## andalusite (Al2SiO5)
r2SCAN meta-GGA results
mass per unit volume: 3.15 g/cm³
decomposition energy (negative if stable): -4 meV atom⁻¹
cohesive energy: 6.46 eV atom⁻¹
lab value: density 3.2 g/cm³ (andalusite)

## tetragonal Cs2TlMnICl5 (space group P4/mmm, #123)
r²SCAN+rVV10 results
mass per unit volume: 4.32 g/cm³
decomposition energy (negative if stable): 69 meV atom⁻¹
cohesive energy: 3.20 eV atom⁻¹
density of states at the Fermi energy: 0.15 per eV per atom